DFT results

| Crystal | Symmetry | Case | Theory | Result |
|---|---|---|---|---|
| LuScH2Br4 | P-6m2, No. 187 | superlattice with a 1 + 1 repeat | PET-OMAD-S+D3(BJ) (machine-learned potential) | bulk modulus 35 GPa |
| Sr$_{2}$Ag$_{2}$Pd$_{2}$ZnGe$_{3}$ | P$\bar{4}$m2, no. 115 | superlattice with 1/1 periodicity | HSE06 | volume 20.8 Å³ per atom |